Simulation summary

When thermal-mode ALD of CoSi2, step 1 Co2(CO)8, step 2 SiH3Cl, on the Si-terminated CoSi2(111) growth surface (doses: 10 Pa for 2 s then 100 Pa for 10 s, with 5 s purges) is calculated with a mean-field microkinetic model on r²SCAN+rVV10//rev-vdW-DF2 (worse than guessing on published processes) (remark: this model missed its lab check; growth from the precursor alone may be false; the model has no sink for the precursor's carbon, so any that stays limits growth; some by-products' volatility is assumed; no growth of CoSi2, with solid SiC favoured; that may be false, as this functional puts deposition too far uphill), the net Co growth per cycle (100 °C) is 0.00 atoms/nm², the net Si growth per cycle (100 °C) is 0.00 atoms/nm², the net Co growth per cycle (200 °C) is 0.00 atoms/nm², the net Si growth per cycle (200 °C) is 0.00 atoms/nm², the net Co growth per cycle (300 °C) is 0.12 atoms/nm² and the net Si growth per cycle (300 °C) is 0.23 atoms/nm². When Co(CO)3(NO)/SiH4/H2 thermal ALD of CoSi (dosed in that order) on Co/Si-terminated CoSi(100) (doses: 10 Pa for 2 s then 100 Pa for 10 s then 100 Pa for 10 s, with 5 s purges) is calculated with a mean-field microkinetic model on r²SCAN+rVV10//rev-vdW-DF2 (worse than guessing on published processes) (remark: this model missed its lab check; growth from the precursor alone may be false; the model has no sink for the precursor's carbon, so any that stays limits growth; saturation is unsure, as dense layers rebuild the surface; the slab's lower magnetic state isn't used; unlimited, CVD-like growth from an endless supply of gas, off the film's composition, with solid SiO2 favoured; the amount may depend on the film's assumed reach; the precursor alone deposits more if its residues can form a compound), the net Co growth per cycle (300 °C) is 200 atoms/nm², the net Si growth per cycle (300 °C) is 390 atoms/nm², the net Co growth per cycle (400 °C) is 200 atoms/nm² and the net Si growth per cycle (400 °C) is 410 atoms/nm².